Simulation summary

## Hf/ZnSe(001)
DFT-r2SCAN results
energy per unit interface area: -0.489 J m⁻²

## Au/CdTe(001)
DFT-r2SCAN results
energy per unit interface area: 0.688 J m⁻²

## Mo/Ge(001)
DFT-r2SCAN results
energy per unit interface area: 1.32 J m⁻²

## Cu/InAs(001)
DFT-r2SCAN results
energy per unit interface area: 1.03 J m⁻²

## Tm/ZnSe(001)
DFT-r2SCAN results
energy per unit interface area: -2.98 J m⁻²

## GdSi on GaP(110)
DFT-r2SCAN results
energy per unit interface area: -0.541 J m⁻²

## Pt on BAs(110)
DFT-r2SCAN results
energy per unit interface area: -0.0716 J m⁻²

## Mg/Ga2AsP(001)
DFT-r2SCAN results
energy per unit interface area: 0.0270 J m⁻²

## Sm/AlSb(110)
DFT-r2SCAN results
energy per unit interface area: -1.28 J m⁻²

## Sn/SiGe(001)
DFT-r2SCAN results
energy per unit interface area: 0.449 J m⁻²

## CoSi2/In2AsP(110)
DFT-r2SCAN results
energy per unit interface area: 1.38 J m⁻²

## TiSi2/Cd2SeTe(110)
DFT-r2SCAN results
energy per unit interface area: 1.02 J m⁻²

## Hf2Si/Si(111)
DFT-r2SCAN results
energy per unit interface area: 1.02 J m⁻²

## Ti2AlC on AlGaAs2(001)
DFT-r2SCAN results
energy per unit interface area: 0.327 J m⁻²

## Hf5Ge3 on SiGe(110)
DFT-r2SCAN results
energy per unit interface area: 0.785 J m⁻²

## NiSi on ZnTe(001)
DFT-r2SCAN results
energy per unit interface area: 1.57 J m⁻²

## NiSi2/Si(110)
DFT-r2SCAN results
energy per unit interface area: 0.882 J m⁻²

## Al/BP(001)
DFT-r2SCAN results
energy per unit interface area: 1.32 J m⁻²

## ZrB2/GaAs(001)
DFT-r2SCAN results
energy per unit interface area: 1.41 J m⁻²

## Zr/GaSb(110)
DFT-r2SCAN results
energy per unit interface area: -0.801 J m⁻²

## Ba/ZnS(001)
DFT-r2SCAN results
energy per unit interface area: -4.11 J m⁻²

## Cu/InAlP2(001)
DFT-r2SCAN results
energy per unit interface area: 1.07 J m⁻²

## Bi/AlAs(001)
DFT-r2SCAN results
energy per unit interface area: 0.824 J m⁻²

## Tl/InGaAs2(001)
DFT-r2SCAN results
energy per unit interface area: 0.711 J m⁻²